Relaxed structures from a DFT study of interstitial C near the interface of amorphous Al2O3 on amorphous InGaZn4O7

They can include metastable forms and reference structures, such as a clean host or a free molecule. Learned potentials proposed many of the starting structures, and made any amorphous part.

A periodic cell (Al52CGa11In11O155Zn44, charge +2), relaxed in r2SCAN:
274
Lattice="11 0 0 0 11 0 0 0 25.5228" pbc="T T T"
O 2.16 0.347 0.01
Al 3.605 1.377 0.071
Zn 3.566 4.414 0.065
Zn 0.537 1.349 0.234
O 5.524 3.925 0.181
O 8.542 7.759 0.176
Al 10.662 4.594 0.373
Zn 2.22 6.987 0.404
Zn 5.075 8.653 0.399
Ga 6.633 0.508 0.524
Zn 10.495 7.915 0.456
O 6.976 9.734 0.6
In 7.54 5.812 0.67
O 3.194 8.856 0.804
Zn 8.617 2.302 1.437
O 6.006 7.198 1.431
O 2.983 5.61 1.453
O 3.949 1.888 1.727
O 10.414 1.552 1.862
O 6.873 1.366 2.134
O 7.756 3.981 2.074
O 0.875 7.598 2.079
In 7.739 8.445 2.132
O 10.841 4.474 2.164
In 5.699 3.188 2.288
Zn 4.467 6.507 2.386
Zn 1.354 5.694 2.599
O 8.714 6.602 2.578
Zn 2.36 8.882 2.657
Zn 10.719 10.887 2.824
O 9.537 9.35 2.976
Ga 3.056 0.939 3.065
O 1.677 10.67 3.058
Zn 0.346 2.772 3.178
O 4.884 4.867 3.336
Zn 10.478 7.654 3.503
In 8.957 4.807 3.638
O 3.801 7.884 3.632
O 6.955 9.537 3.696
Zn 6.343 0.567 3.829
O 2.163 2.411 3.838
O 4.426 10.947 3.79
O 5.445 2.471 4.418
O 1.951 5.436 4.458
Zn 5.24 8.951 4.455
Ga 8.672 9.972 4.638
O 10.213 3.35 4.725
In 3.444 3.834 4.67
O 10.31 0.123 4.822
Zn 5.751 5.757 4.839
O 0.962 8.342 4.801
O 9.966 6.294 5.062
Zn 2.635 7.254 5.086
Zn 1.082 10.296 5.202
O 7.573 4.993 5.269
O 7.68 0.407 5.351
Zn 4.368 0.596 5.64
O 6.38 7.37 5.611
In 0.385 4.811 5.769
Zn 9.45 1.568 5.873
Ga 8.154 6.823 5.937
O 8.941 8.62 5.877
O 2.518 0.268 6.142
O 4.67 4.655 6.102
In 6.468 3.236 6.17
O 4.985 9.739 6.232
In 10.815 7.931 6.557
O 1.877 3.592 6.666
O 3.317 7.637 6.844
Zn 1.555 1.675 6.893
Zn 6.643 10.741 6.876
O 5.462 1.425 7.06
O 8.231 2.455 7.118
Zn 5.407 8.097 7.263
Zn 2.996 9.583 7.299
O 0.914 9.463 7.367
O 10.771 1.489 7.541
O 0.579 6.156 7.468
O 8.721 6.782 7.765
Zn 4.708 5.114 7.974
O 6.253 3.985 8.223
Zn 2.368 6.775 8.239
O 6.761 9.53 8.37
Zn 4.264 1.101 8.545
Zn 9.737 2.848 8.478
Ga 2.025 3.798 8.524
Zn 0.153 10.816 8.473
O 5.611 6.725 8.612
Zn 7 2.267 8.725
O 2.647 2.101 8.91
Zn 7.311 5.548 8.861
O 3.906 10.216 8.949
Zn 10.245 5.687 8.956
In 8.32 8.411 9.117
O 3.153 5.09 9.155
O 8.82 4.394 9.34
O 0.444 3.971 9.412
O 9.609 10.027 9.521
O 5.736 1.282 9.908
O 2.328 7.649 9.906
O 8.642 1.932 10.014
Zn 5.687 10.1 10.032
O 1.242 10.904 10.131
O 10.374 7.073 10.359
O 7.552 7.009 10.456
Zn 5.561 7.219 10.489
Ga 8.598 0.224 10.6
In 2.899 9.498 10.694
In 2.187 1.623 10.931
Ga 8.479 3.545 11.062
Ga 1.05 7.16 11.087
Zn 10.902 9.932 11.137
Zn 3.529 5.08 11.158
O 7.283 10.145 11.159
Ga 5.455 2.351 11.349
O 6.662 3.755 11.308
Zn 0.457 4.244 11.365
O 4.783 8.754 11.355
O 3.772 3.14 11.604
O 9.668 4.745 11.826
Zn 8.959 6.828 11.772
O 3.386 0.203 11.852
O 1.712 5.667 12.048
O 4.975 6.037 12.029
O 1.049 8.735 12.043
O 9.682 0.059 12.13
O 0.675 2.452 12.118
Zn 6.506 5.096 12.737
O 8.496 2.428 12.892
O 5.602 1.433 13.035
Ga 10.161 1.641 12.971
Zn 7.814 9.798 12.961
Zn 4.837 7.72 13.177
O 9.142 8.345 13.31
Al 4.056 0.48 13.424
O 8.061 6.03 13.474
Zn 0.022 8.551 13.713
Zn 4.225 3.254 13.764
Zn 9.681 5.068 13.752
O 2.924 7.564 13.817
Al 2.017 6.052 13.91
O 6.572 8.584 14.027
Ga 7.116 2.042 14.088
O 3.144 1.688 14.239
Zn 1.46 2.609 14.161
O 6.187 3.783 14.253
O 2.798 4.479 14.289
O 0.309 6.637 14.311
O 4.243 9.981 14.402
O 0.041 1.176 14.453
O 10.784 3.8 14.456
Al 7.95 7.502 14.517
O 7.226 10.938 14.6
O 1.247 9.634 14.835
Al 2.86 8.91 14.944
C 5.273 6.65 15.196
Al 5.859 9.839 15.236
O 6.514 6.379 15.404
Al 0.296 10.921 15.585
O 7.863 1.984 15.862
Al 6.024 4.438 15.935
O 9.636 10.279 15.947
O 4.597 5.778 15.955
Al 8.176 0.271 16.074
O 2.03 6.026 16.097
Al 0.39 6.685 16.106
O 8.85 7.566 16.083
O 4.571 3.307 16.169
Al 10.842 3.8 16.171
Al 2.938 4.344 16.153
O 1.542 3.196 16.297
O 5.362 0.266 16.556
O 3.135 8.397 16.614
O 10.327 5.439 16.72
O 6.292 8.954 16.743
O 7.549 4.383 16.846
Al 9.641 8.849 17.008
O 0.818 0.506 17.084
Al 4.832 1.849 17.149
O 0.312 8.205 17.05
O 9.9 2.921 17.286
Al 3.376 6.565 17.432
Al 8.033 2.711 17.542
Al 8.715 5.562 17.526
Al 1.576 1.944 17.574
O 7.728 0.041 17.778
O 3.265 1.548 17.933
O 3.176 4.772 17.907
Al 1.874 8.725 17.869
Al 6.353 7.717 18.024
Al 6.053 10.388 18.011
O 6.197 2.548 18.145
O 4.962 6.694 18.398
O 7.694 6.679 18.442
O 2.325 7.239 18.659
O 9.448 9.451 18.672
O 1.111 2.976 18.929
O 2.241 10.088 18.876
O 8.774 1.976 19.104
Al 10.208 3.138 19.139
O 9.139 4.654 19.077
O 5.924 8.995 19.177
Al 8.931 0.199 19.264
O 5.112 0.319 19.335
Al 3.335 0.419 19.308
Al 2.519 4.229 19.47
Al 5.733 3.161 19.732
O 6.419 4.782 20.024
O 3.931 3.138 20.085
O 1.113 5.308 20.069
Al 5.134 6 20.053
Al 9.959 8.567 20.089
Al 8.12 5.651 20.16
O 0.686 8.453 20.156
O 10.656 0.292 20.268
Al 1.966 6.994 20.37
O 9.188 7.086 20.425
Al 1.168 10.182 20.461
O 3.532 5.617 20.616
Al 4.969 8.71 20.65
O 7.749 10.858 20.58
O 2.421 0.479 20.822
Al 6.116 0.431 20.941
O 10.53 3.064 20.952
O 3.248 8.384 21.008
O 5.903 2.162 21.17
O 5.813 7.213 21.168
Al 0.588 4.378 21.45
Al 10.73 1.462 21.695
O 9.508 9.227 21.674
O 5.233 10.075 21.674
Al 4.211 2.689 21.86
O 8.388 5.561 22.014
O 2.209 3.774 22.058
O 1.802 6.653 22.159
Al 8.995 7.323 22.192
Al 8.394 10.521 22.253
O 0.927 10.107 22.377
O 9.223 1.162 22.547
Al 3.271 5.368 22.532
Al 2.33 0.363 22.62
O 3.944 1.196 22.785
O 4.702 4.138 22.814
Al 2.933 8.105 22.787
O 6.811 0.375 22.976
O 1.047 1.658 22.959
O 10.789 4.816 22.984
O 7.601 7.965 23.003
Al 5.948 7.25 23.101
O 4.186 6.87 23.154
O 10.413 7.507 23.268
O 7.54 3.412 23.402
Al 8.951 4.6 23.352
Al 10.592 9.332 23.399
Al 5.033 10.609 23.417
O 3.227 9.882 23.517
Al 7.884 1.697 23.569
Al 0.795 6.372 23.686
Al 1.633 3.294 23.81
O 8.932 9.972 23.918
Al 6.026 4.245 24.006
O 2.266 5.115 24.105
O 5.729 8.902 24.099
O 6.52 5.909 24.202
O 1.91 7.885 24.253
Al 7.678 8.9 24.572
O 3.022 2.765 24.776
O 5.034 0.444 25.101
O 0.388 3.178 25.142
O 9.059 4.746 25.136
O 0.272 9.559 25.108
Al 2.098 9.593 25.051
O 7.997 1.491 25.29
O 0.316 6.159 25.443

A periodic cell (Al52CGa11In11O155Zn44, charge +2), relaxed in r2SCAN:
274
Lattice="11 0 0 0 11 0 0 0 25.5228" pbc="T T T"
O 2.159 0.338 0.03
Al 3.6 1.371 0.074
Zn 3.56 4.399 0.065
Zn 0.527 1.333 0.218
O 5.511 3.898 0.182
O 8.548 7.761 0.183
Al 10.663 4.585 0.375
Zn 2.23 6.973 0.391
Zn 5.075 8.65 0.413
Ga 6.631 0.506 0.527
Zn 10.5 7.915 0.457
O 6.982 9.735 0.604
In 7.546 5.815 0.679
O 3.194 8.848 0.804
Zn 8.616 2.3 1.433
O 2.984 5.603 1.449
O 6.007 7.199 1.44
O 3.95 1.881 1.728
O 10.411 1.546 1.853
O 6.875 1.364 2.135
O 7.754 3.975 2.07
O 0.876 7.594 2.079
In 7.743 8.444 2.133
O 10.842 4.466 2.165
In 5.699 3.182 2.279
Zn 4.465 6.501 2.382
Zn 1.354 5.689 2.587
O 8.702 6.593 2.574
Zn 2.363 8.874 2.646
Zn 10.717 10.878 2.798
O 9.545 9.341 2.968
Ga 3.06 0.931 3.062
O 1.677 10.662 3.054
Zn 0.346 2.756 3.17
O 4.876 4.856 3.321
Zn 10.483 7.649 3.498
In 8.96 4.795 3.626
O 3.806 7.887 3.623
O 6.966 9.56 3.679
Zn 6.342 0.582 3.838
O 2.16 2.396 3.835
O 4.425 10.944 3.803
O 5.454 2.469 4.407
O 1.957 5.434 4.444
Zn 5.253 8.958 4.427
Ga 8.675 9.982 4.624
O 10.212 3.341 4.716
In 3.442 3.821 4.662
O 10.316 0.126 4.801
Zn 5.759 5.741 4.812
O 0.964 8.349 4.803
O 9.97 6.296 5.037
Zn 2.631 7.251 5.065
Zn 1.091 10.301 5.15
O 7.58 4.986 5.26
O 7.689 0.412 5.352
O 6.392 7.367 5.545
Zn 4.367 0.561 5.662
In 0.39 4.8 5.743
Zn 9.45 1.563 5.861
Ga 8.162 6.827 5.893
O 8.941 8.63 5.863
O 2.513 0.223 6.146
O 4.671 4.654 6.082
In 6.471 3.231 6.152
O 5.046 9.731 6.223
In 10.815 7.935 6.547
O 1.88 3.554 6.621
O 3.302 7.653 6.822
Zn 1.547 1.638 6.884
Zn 6.669 10.748 6.893
O 5.461 1.425 7.057
O 8.233 2.459 7.102
Zn 5.363 8.072 7.18
Zn 2.949 9.573 7.329
O 0.595 6.147 7.422
O 0.892 9.435 7.433
O 10.765 1.462 7.534
O 8.748 6.791 7.72
Zn 4.702 5.09 7.959
O 6.255 3.984 8.203
Zn 2.365 6.761 8.214
Zn 9.739 2.849 8.447
Ga 2.026 3.761 8.476
O 5.63 6.727 8.507
O 6.829 9.639 8.452
Zn 0.144 10.816 8.512
Zn 4.276 1.097 8.555
Zn 6.988 2.262 8.706
Zn 7.321 5.556 8.789
O 2.645 2.078 8.899
Zn 10.269 5.675 8.896
O 3.929 10.206 8.931
O 3.134 5.069 9.107
In 8.367 8.427 9.056
O 0.434 3.96 9.34
O 8.82 4.417 9.299
O 9.612 10.041 9.594
O 5.74 1.301 9.921
O 2.354 7.639 9.878
O 8.634 1.948 9.975
Zn 5.715 10.127 10.094
O 1.259 10.932 10.158
O 10.406 7.079 10.289
O 7.547 7.032 10.375
Zn 5.549 7.231 10.364
Ga 8.567 0.255 10.599
In 2.898 9.509 10.654
In 2.24 1.622 10.962
Ga 8.481 3.549 11.012
Zn 3.454 5.002 11.123
Ga 1.067 7.17 11.062
Zn 10.908 10.042 11.225
O 6.681 3.774 11.306
Zn 0.503 4.248 11.288
O 4.764 8.706 11.327
O 7.245 10.268 11.307
Ga 5.477 2.366 11.373
O 3.775 3.102 11.592
Zn 8.988 6.713 11.599
O 3.502 0.188 11.817
O 9.703 4.723 11.757
O 4.96 5.963 11.804
O 1.69 5.677 12.031
O 1.095 8.773 11.983
O 9.678 0.213 12.143
O 0.72 2.5 12.101
Zn 6.52 5.201 12.665
O 8.495 2.513 12.891
Ga 10.197 1.814 13.038
Zn 4.564 7.511 12.958
Zn 8.065 10.092 13.031
O 5.671 1.488 13.101
O 9.264 8.575 13.269
Al 4.136 0.448 13.411
O 8.191 6.146 13.362
Zn 9.776 5.084 13.672
Zn 0.164 8.605 13.682
O 2.841 7.527 13.835
Zn 4.229 3.225 13.87
Al 1.926 6.012 14.027
Ga 7.108 2.332 14.092
O 3.175 1.606 14.225
Zn 1.534 2.618 14.185
O 6.147 3.973 14.196
O 2.722 4.414 14.232
O 0.168 6.643 14.207
O 6.714 8.347 14.269
O 0.16 1.128 14.374
O 10.665 3.67 14.427
Al 8.39 7.571 14.438
O 4.316 9.93 14.397
C 5.963 7.264 14.461
O 7.236 10.721 14.696
O 1.323 9.635 14.871
Al 2.914 8.869 14.971
O 6.551 6.459 15.249
Al 5.795 9.938 15.417
Al 0.38 10.957 15.587
O 7.788 1.963 15.81
Al 5.825 4.716 15.867
O 1.798 5.998 15.958
O 9.224 7.653 15.975
O 9.706 10.37 15.982
Al 8.189 0.268 16.073
O 4.575 3.259 16.074
Al 10.827 3.803 16.149
Al 2.964 4.448 16.142
O 4.357 5.705 16.063
Al 0.172 6.759 16.057
O 1.534 3.227 16.275
O 5.333 0.261 16.624
O 3.227 8.371 16.621
O 10.221 5.412 16.67
O 7.397 4.413 16.802
O 6.255 8.943 16.805
Al 9.78 8.952 17.046
O 0.858 0.559 17.088
Al 4.823 1.888 17.133
O 0.399 8.239 17.096
O 9.813 2.954 17.247
Al 3.523 6.512 17.447
Al 7.944 2.727 17.502
Al 8.656 5.443 17.537
Al 1.611 1.999 17.564
O 7.727 0.035 17.772
O 3.071 4.749 17.943
Al 1.97 8.673 17.869
O 3.281 1.575 17.959
Al 6.371 7.705 18.064
Al 6.067 10.384 18.088
O 6.173 2.528 18.169
O 7.766 6.715 18.337
O 5.026 6.665 18.494
O 2.424 7.207 18.669
O 9.464 9.47 18.697
O 1.063 2.971 18.927
O 2.26 10.066 18.869
O 8.746 1.968 19.078
Al 10.176 3.106 19.122
O 9.097 4.616 19.095
O 5.979 8.98 19.239
Al 8.926 0.205 19.274
Al 3.332 0.412 19.306
O 5.105 0.293 19.383
Al 2.483 4.218 19.496
Al 5.722 3.154 19.749
O 3.923 3.143 20.11
O 6.437 4.772 20.058
O 1.096 5.312 20.092
Al 5.141 5.979 20.128
Al 9.962 8.543 20.093
Al 8.129 5.615 20.204
O 0.691 8.427 20.157
O 10.651 0.291 20.273
Al 1.986 6.98 20.369
O 9.145 7.082 20.429
Al 1.167 10.166 20.446
O 7.743 10.864 20.588
O 3.529 5.608 20.662
Al 4.982 8.694 20.68
O 2.408 0.471 20.816
Al 6.11 0.426 20.983
O 10.504 3.059 20.952
O 3.257 8.376 21.025
O 5.897 2.162 21.191
O 5.818 7.198 21.226
Al 0.564 4.369 21.457
Al 10.726 1.458 21.693
O 9.502 9.214 21.674
O 5.237 10.057 21.706
Al 4.205 2.684 21.874
O 8.396 5.552 22.038
O 2.187 3.767 22.066
O 1.799 6.654 22.171
Al 8.982 7.323 22.205
Al 8.397 10.518 22.254
O 0.927 10.089 22.372
Al 2.323 0.349 22.613
O 9.221 1.158 22.55
Al 3.258 5.365 22.551
O 3.935 1.184 22.787
O 4.693 4.132 22.832
Al 2.923 8.099 22.797
O 6.809 0.373 22.981
O 1.039 1.642 22.963
O 10.783 4.805 22.998
O 7.597 7.955 23.031
Al 5.938 7.246 23.137
O 4.174 6.865 23.192
O 10.406 7.502 23.273
O 7.537 3.407 23.411
Al 8.953 4.587 23.372
Al 10.594 9.325 23.399
Al 5.024 10.595 23.435
O 3.218 9.877 23.528
Al 7.882 1.692 23.572
Al 0.786 6.367 23.69
Al 1.62 3.284 23.811
O 8.934 9.969 23.917
Al 6.022 4.236 24.017
O 2.254 5.106 24.116
O 5.725 8.899 24.118
O 6.515 5.899 24.226
O 1.893 7.886 24.262
Al 7.682 8.903 24.582
O 3.008 2.753 24.777
O 5.031 0.439 25.109
O 0.377 3.166 25.142
O 9.056 4.737 25.15
O 0.267 9.566 25.111
Al 2.094 9.591 25.057
O 7.998 1.483 25.291
O 0.311 6.153 25.449

A periodic cell (Al52CGa11In11O155Zn44, charge +2), relaxed in r2SCAN:
274
Lattice="11 0 0 0 11 0 0 0 25.5228" pbc="T T T"
Al 3.632 1.382 0.05
Zn 3.588 4.426 0.064
Zn 0.558 1.357 0.198
O 5.545 3.939 0.173
O 8.559 7.757 0.169
Al 10.683 4.601 0.381
Zn 2.242 6.991 0.401
Zn 5.092 8.65 0.389
Ga 6.648 0.507 0.528
Zn 10.51 7.92 0.462
O 6.999 9.736 0.594
In 7.547 5.811 0.664
O 3.214 8.864 0.805
Zn 8.625 2.308 1.429
O 6.007 7.199 1.429
O 2.993 5.615 1.454
O 3.967 1.891 1.712
O 10.429 1.561 1.829
O 6.883 1.362 2.139
O 7.769 3.979 2.07
O 0.886 7.602 2.106
In 7.745 8.437 2.119
O 10.855 4.477 2.17
In 5.721 3.195 2.276
Zn 4.473 6.512 2.393
Zn 1.367 5.697 2.604
O 8.697 6.592 2.572
Zn 2.387 8.877 2.642
Zn 10.696 10.878 2.739
O 9.549 9.338 2.941
Ga 3.064 0.948 3.036
O 1.674 10.671 3.019
Zn 0.339 2.763 3.175
O 4.884 4.866 3.329
Zn 10.49 7.659 3.529
In 8.959 4.805 3.64
O 3.8 7.885 3.647
O 6.957 9.56 3.66
Zn 6.311 0.596 3.85
O 2.161 2.395 3.833
O 4.397 10.962 3.821
O 5.479 2.489 4.388
Zn 5.279 8.923 4.446
O 1.966 5.433 4.465
Ga 8.665 9.986 4.593
O 10.206 3.338 4.722
In 3.45 3.818 4.653
O 10.301 0.139 4.759
Zn 5.75 5.739 4.841
O 0.961 8.37 4.858
O 9.979 6.291 5.041
Zn 1.091 10.326 5.036
Zn 2.632 7.259 5.108
O 7.577 4.997 5.279
O 7.671 0.394 5.357
O 6.374 7.37 5.574
Zn 4.286 0.485 5.695
In 0.393 4.794 5.756
O 8.952 8.623 5.805
Zn 9.426 1.534 5.865
Ga 8.156 6.847 5.893
O 4.654 4.64 6.099
O 2.428 0.145 6.193
In 6.45 3.224 6.156
O 5.021 9.71 6.218
In 10.794 7.943 6.591
O 1.838 3.513 6.661
Zn 1.494 1.602 6.911
O 3.285 7.624 6.881
Zn 6.639 10.722 6.884
O 5.399 1.402 7.048
O 8.198 2.419 7.108
Zn 5.35 8.085 7.236
O 0.596 6.127 7.435
Zn 2.85 9.517 7.403
O 10.716 1.383 7.555
O 8.734 6.85 7.725
O 0.87 9.28 7.686
Zn 4.659 5.05 7.991
O 6.238 3.968 8.214
Zn 2.331 6.758 8.293
Zn 9.72 2.808 8.437
O 6.734 9.545 8.416
Zn 4.21 1.066 8.549
Ga 1.977 3.731 8.517
O 5.598 6.693 8.538
Zn 0.11 10.771 8.601
Zn 6.94 2.216 8.681
Zn 7.293 5.596 8.729
O 2.57 2.025 8.928
Zn 10.272 5.721 8.903
O 3.856 10.182 8.983
In 8.305 8.417 9.143
O 8.81 4.456 9.178
O 3.106 5.008 9.158
O 0.37 3.903 9.368
O 9.509 10.056 9.599
O 5.673 1.313 9.894
O 8.578 1.996 10.011
O 2.472 7.49 10.028
Zn 5.667 10.12 10.064
O 10.455 7.045 10.313
O 1.143 10.846 10.285
Zn 5.52 7.196 10.39
O 7.543 6.987 10.45
Ga 8.534 0.287 10.656
In 2.855 9.472 10.737
Ga 8.397 3.699 10.84
In 2.137 1.579 10.966
Ga 1.077 7.13 11.147
Zn 3.409 5.06 11.204
Ga 5.421 2.369 11.347
Zn 0.326 4.241 11.295
Zn 10.732 9.78 11.282
O 7.16 10.328 11.289
O 6.654 3.751 11.364
O 4.797 8.73 11.36
O 3.74 3.128 11.646
O 9.532 4.792 11.788
Zn 8.995 6.853 11.797
O 3.435 0.218 11.864
O 4.947 6.008 11.894
O 9.67 0.25 12.117
O 1.552 5.579 12.128
O 1.246 8.721 12.066
O 0.701 2.528 12.157
O 9.423 8.621 12.577
Zn 6.45 5.155 12.73
Ga 10.18 1.736 12.979
Zn 5.052 7.698 13.031
Zn 7.842 9.671 12.973
O 5.644 1.496 13.063
O 8.594 2.684 13.192
Al 4.117 0.488 13.428
O 7.969 6.076 13.626
Zn 0.033 8.685 13.649
Zn 9.226 4.594 13.733
Zn 4.247 3.294 13.807
Al 1.273 5.5 14.03
Ga 7.098 2.126 14.138
O 6.596 8.468 14.072
Zn 1.566 2.546 14.22
O 0.111 6.864 14.202
O 6.177 3.897 14.303
O 2.718 4.406 14.272
O 3.274 1.661 14.351
O 10.974 4.177 14.378
O 2.827 7.376 14.355
O 4.225 9.936 14.39
O 0.047 1.338 14.494
C 3.99 6.848 14.618
O 7.211 10.873 14.56
O 1.226 9.773 14.803
Al 7.613 7.257 14.934
Al 2.79 9.075 15.098
Al 5.857 9.837 15.207
Al 0.277 0.054 15.601
O 4.046 6.116 15.704
O 7.849 1.939 15.87
O 9.026 7.843 15.863
Al 6.066 4.661 15.976
O 1.327 5.634 15.997
Al 10.889 6.875 15.959
O 9.645 10.434 15.961
Al 8.087 0.231 16.065
Al 2.86 4.401 16.135
O 6.583 6.399 16.088
Al 0.03 4.151 16.21
O 1.586 3.121 16.258
O 4.609 3.524 16.265
O 5.371 0.282 16.528
O 9.93 5.57 16.592
O 3.062 8.455 16.712
O 6.334 8.963 16.666
O 7.477 4.234 16.961
O 0.273 8.27 17.05
Al 9.654 9.017 17.018
O 0.847 0.498 17.123
Al 4.864 1.913 17.113
O 10.011 3.125 17.233
Al 8.074 2.644 17.517
Al 3.427 6.651 17.511
Al 1.606 1.95 17.567
Al 8.591 5.386 17.663
Al 6.372 7.499 17.741
O 3.036 4.896 17.844
O 7.713 10.973 17.782
O 3.31 1.56 17.92
Al 1.767 8.725 17.973
Al 6.035 10.304 17.989
O 6.219 2.433 18.199
O 4.995 6.538 18.345
O 7.729 6.653 18.521
O 2.329 7.251 18.693
O 9.475 9.476 18.706
O 1.169 2.999 18.918
O 2.228 10.117 18.896
O 8.904 1.922 18.977
O 5.855 8.834 19.027
Al 10.273 3.15 19.097
O 9.141 4.606 19.189
O 5.11 0.206 19.348
Al 8.948 0.177 19.261
Al 3.353 0.419 19.295
Al 2.525 4.266 19.441
Al 5.755 3.152 19.727
O 3.949 3.184 20.05
O 6.448 4.76 20.058
O 1.129 5.318 20.083
Al 5.181 5.99 20.055
O 0.715 8.481 20.116
Al 9.985 8.563 20.103
Al 8.139 5.676 20.218
O 10.676 0.293 20.293
Al 2.001 6.994 20.396
O 9.266 7.068 20.469
Al 1.186 10.214 20.473
O 3.555 5.641 20.605
Al 5.005 8.702 20.583
O 7.767 10.874 20.578
O 2.449 0.51 20.827
Al 6.116 0.409 20.918
O 10.57 3.049 20.93
O 3.278 8.385 21.003
O 5.883 2.136 21.155
O 5.845 7.211 21.162
Al 0.607 4.367 21.447
Al 10.748 1.466 21.701
O 9.536 9.237 21.682
O 5.286 10.032 21.669
Al 4.202 2.699 21.84
O 2.239 3.772 22.058
O 8.39 5.587 22.06
O 1.824 6.665 22.168
Al 9.027 7.335 22.22
Al 8.411 10.527 22.256
O 0.96 10.108 22.385
O 9.236 1.174 22.549
Al 3.299 5.377 22.53
Al 2.358 0.372 22.624
O 3.967 1.202 22.788
O 4.722 4.142 22.799
Al 2.97 8.119 22.784
O 6.83 0.371 22.982
O 1.064 1.661 22.973
O 10.81 4.815 22.98
O 7.623 7.992 22.998
Al 5.972 7.263 23.086
O 4.212 6.873 23.151
O 10.443 7.521 23.29
O 7.557 3.416 23.4
Al 8.974 4.6 23.364
Al 10.617 9.346 23.409
Al 5.066 10.601 23.407
O 3.259 9.886 23.513
Al 7.893 1.7 23.57
Al 0.821 6.379 23.691
Al 1.657 3.306 23.81
O 8.959 9.983 23.924
Al 6.043 4.257 23.992
O 2.288 5.125 24.102
O 5.749 8.902 24.101
O 6.535 5.922 24.199
O 1.94 7.895 24.254
Al 7.699 8.91 24.571
O 3.046 2.778 24.773
Al 2.125 9.599 25.046
O 5.057 0.441 25.096
O 0.415 3.194 25.143
O 9.08 4.747 25.144
O 0.298 9.567 25.121
O 8.007 1.496 25.29
O 2.185 0.355 25.517
O 0.34 6.167 25.451
